Simulation summary

Compound	Space group	System	Theory	Remark	Energy of substitution [eV]
TeI4	#2	Se on the Te site, 1 in 6	r²SCAN+D3(BJ)	doubtful: it includes the strain energy of another functional's geometry	1.0
Sn3Ti5	#193	Bi on the Sn site, 1 in 12	HSE06	-	0.6
InCu6Ag	#187	Mn on the Cu site (site 1 of 2), 1 in 18	HSE06	doubtful: it includes the strain energy of another functional's geometry	0.1
PbCuF6	#2	Au on the Cu site, 1 in 4	r²SCAN+rVV10	-	3.2